Calculated properties

Formula, System, Functional, Remark, Result
α-cristobalite SiO2(101) with 4.9 single silanols per nm², "reaction O-H* + SiMe3(OMe) → O-SiMe2(OMe)* + CH4 (first ligand exchange), 1.63 nm² cell", r²SCAN+rVV10, -, H-C distance at the transition state (a bond that the reaction forms) 1.31 Å; Si-O distance at the transition state (a bond that the reaction forms) 1.98 Å; O-H distance at the transition state (a bond that the reaction breaks) 1.27 Å; Si-C distance at the transition state (a bond that the reaction breaks) 2.13 Å; lower bound on the transition state's imaginary frequency 973 cm-1
a-TiO2 (4.1 OH/nm²), "reaction C5H13O2Si* + H* → C3H8 + C2H6O2Si* at a full inhibitor layer of trimethoxy(propyl)silane (bound by Si(nPr)(OMe)3 + H* → SiC5H13O2* + CH4O; 2.0 per nm²), 1.46 nm² surface unit cell", r²SCAN+rVV10, one patch of a glass that a learned potential made; other bonds change too, H-C distance at the transition state (a bond that the reaction forms) 1.42 Å; Si-C distance at the transition state (a bond that the reaction breaks) 2.08 Å; O-H distance at the transition state (a bond that the reaction breaks) 1.22 Å; lower bound on the transition state's imaginary frequency 1273 cm-1; zero-point correction to the activation barrier -0.15 eV
Si(100)-(2×1) with H-Si-Si-H surface dimers, "reaction Si-H* + GaMe3 → Si-GaMe2* + CH4 (ligand exchange on a hydrogen-ended surface), surface cell area 1.18 nm²", r²SCAN+rVV10, -, H-C distance at the transition state (a bond that the reaction forms) 1.57 Å; Ga-Si distance at the transition state (a bond that the reaction forms) 2.69 Å; Si-H distance at the transition state (a bond that the reaction breaks) 1.86 Å; Ga-C distance at the transition state (a bond that the reaction breaks) 2.17 Å; lower bound on the transition state's imaginary frequency 1141 cm-1
"NH2/NH-terminated amorphous Si3N4 (4.3 NH2/nm², 4.3 NH/nm²)", "reaction N-H* + RuCpEt(CO)2 → N-RuEt(CO)2* + CpH (RuCpEt(CO)2 = dicarbonyl(cyclopentadienyl)(ethyl)ruthenium), 1.16 nm² surface unit cell", r²SCAN+rVV10, one patch of a glass that a learned potential made; the slab has a lower form, H-C distance at the transition state (a bond that the reaction forms) 1.33 Å; Ru-N distance at the transition state (a bond that the reaction forms) 2.18 Å; N-H distance at the transition state (a bond that the reaction breaks) 1.45 Å; lower bound on the transition state's imaginary frequency 1154 cm-1